HSE06-D3(BJ)//r2SCAN+rVV10 predicts that the reaction O-MoOCl3* + H2O + H2O → O-MoOCl2(OH)* + HCl + H2O (co-reactant's ligand exchange; following O-H* + MoOCl4 → O-MoOCl3* + HCl; the grafted Mo is bonded to one O of the surface) on hydroxylated α-cristobalite SiO2(101) with 4.9 single silanols per nm² (1.63 nm² cell) (remark: not checked against measurements) has a coadsorption energy of the two molecules prior to reaction (negative when bound) of -1.38 eV, a reaction energy after desorption of the gaseous product, relative to the separated reactants of 0.32 eV and an energy of the separated products relative to the separated reactants, at the best site found of -0.04 eV.